DFT results

VCo3S4 in P-43m, No. 215
functional: r2SCAN meta-GGA
formation enthalpy: -0.55 eV per atom